DFT results

## rock-salt HgO [Fm-3m], started as I4/mmm
DFT-LDA results
formation energy per atom: -0.44 eV atom⁻¹
lab value: HgO (yellow, orthorhombic, Pnma): formation enthalpy = -90.83 kJ/mol (298 K)

## monoclinic Hf2TiTe6 [C2/m, monoclinic]
r2SCAN+D3(BJ) results
remark: doubtful: it includes the strain energy of another functional's geometry
formation energy per atom: -0.93 eV atom⁻¹

## orthorhombic K4Mg2SnSi [Amm2, orthorhombic]
HSE results
formation energy per atom: -0.07 eV atom⁻¹

## tetragonal Ba2SnPbO6 [P4/mmm, tetragonal]
r2SCAN+rVV10 results
formation energy per atom: -2.26 eV atom⁻¹

## trigonal ZrWSnS6 [P3m1, trigonal]
r2SCAN+rVV10 results
formation energy per atom: -0.96 eV atom⁻¹

## tetragonal TbPdAl5 [P4/mmm, tetragonal]
r²SCAN results
formation energy per atom: -0.58 eV atom⁻¹

## tetragonal Pb3SnSe2Te2 [P4/mmm, tetragonal]
GGA-PBEsol results
formation energy per atom: -0.40 eV atom⁻¹

## trigonal TaNb3S5Te3 [P3m1, trigonal]
HSE06+D3(BJ) results
remark: doubtful: it includes the strain energy of another functional's geometry
formation energy per atom: -0.94 eV atom⁻¹

## NaScTe2 [R-3m]
GAM results
formation energy per atom: -0.81 eV atom⁻¹

## BaPbSe3 [I4/mcm]
GGA-PBEsol results
formation energy per atom: -0.93 eV atom⁻¹

## tetragonal Pt6SiSb [P4/mmm, tetragonal]
TM results
formation energy per atom: -0.27 eV atom⁻¹

## Mn2IrNi3Ga2 [P-4m2]
PET-OMat-S (machine-learned potential) results
formation energy per atom: -0.33 eV atom⁻¹

## tetragonal CsIn2P [I4_1/amd, tetragonal]
HSE results
remark: doubtful: it includes the strain energy of another functional's geometry
formation energy per atom: 0.33 eV atom⁻¹

## monoclinic Fe4PtMn3 [C2/m, monoclinic]
r²SCAN results
remark: doubtful: it includes the strain energy of another functional's geometry
formation energy per atom: 0.27 eV atom⁻¹

## tetragonal BaZnGa2Cd [I-4m2, tetragonal]
PET-MAD-S 1.6 (machine-learned potential) results
formation energy per atom: -0.40 eV atom⁻¹

## orthorhombic Ta4CoNi [Cccm, orthorhombic]
PET-OMat-S (machine-learned potential) results
formation energy per atom: -0.24 eV atom⁻¹

## Ge5S4Se [I4/m]
PET-OMat-S (machine-learned potential) results
formation energy per atom: -0.20 eV atom⁻¹

## tetragonal Zr4Ti4ZnAg3 [I4mm, tetragonal]
SOGGA results
formation energy per atom: -0.08 eV atom⁻¹

## trigonal PbTa2O6 [P-31m, trigonal]
HSE results
formation energy per atom: -2.62 eV atom⁻¹

## hexagonal Zr6FeAl2 [P-62m, hexagonal]
r²SCAN results
formation energy per atom: -0.28 eV atom⁻¹

## monoclinic LaSc5SiSe3S2 [Cm, monoclinic]
TM results
remark: doubtful: it includes the strain energy of another functional's geometry
formation energy per atom: -1.69 eV atom⁻¹

## tetragonal Ti2TaMo5 [P4/mmm, tetragonal]
r²SCAN results
formation energy per atom: -0.10 eV atom⁻¹

## monoclinic WAs4 [C2/c, monoclinic]
SevenNet-0 (machine-learned potential) results
remark: doubtful: it relaxed to a cell whose proportions differ from the given one's by over 8%
formation energy per atom: 0.00 eV atom⁻¹

## trigonal Hg2ZnSeTe2 [P3m1, trigonal]
PET-OMat-S (machine-learned potential) results
formation energy per atom: -0.25 eV atom⁻¹

## Lu2SSe2 [Immm]
WC results
formation energy per atom: -1.94 eV atom⁻¹

## Hf3Co2Ir2Si5 [Pmm2]
GGA-PBEsol results
formation energy per atom: -0.71 eV atom⁻¹

## trigonal In5GaAs6 [P3m1, trigonal]
PET-OMAD-S (machine-learned potential) results
formation energy per atom: -0.20 eV atom⁻¹

## Mg2NaAlSe4 [I-42m]
GGA-PBEsol results
formation energy per atom: -1.09 eV atom⁻¹

## tetragonal Pb2AlBiO6 [I4/m, tetragonal]
r²SCAN results
formation energy per atom: -1.61 eV atom⁻¹

## tetragonal Ir5CuAl4 [P4/mmm, tetragonal]
rMS-RPBEl results
remark: doubtful: it includes the strain energy of another functional's geometry
formation energy per atom: -0.76 eV atom⁻¹

## tetragonal Hf2CrZn [P4/mmm, tetragonal]
MACE-MPA-0 (machine-learned potential) results
formation energy per atom: -0.07 eV atom⁻¹

## monoclinic SrCaAg2O4 [C2/m, monoclinic]
GGA-PBEsol results
formation energy per atom: -1.59 eV atom⁻¹